crystal  symmetry  case  method  remark  result
Y$_5$Ru$_2$Ga  Fmmm  zinc-on-gallium substitution, 1/4 substitution  r2SCAN+SOC  doubtful: it includes the strain energy of another functional's geometry  energy of substitution 0.7 eV
Sc$_5$BiSe$_4$  Immm  -  r2SCAN+SOC  -  average volume per atom 22 Å³/atom
AgSbS  Pnma  (100) surface, 12.3-Å-thick slab  HSE12s+SOC  -  calculated E$_g$^dir 1.399 eV
Cd7SnS2Se6  P1  neutral Se-on-S antisite (next to 6 Cd), 32-atom cell  HSE  -  calculated energy gap between occupied and unoccupied states 0.000 eV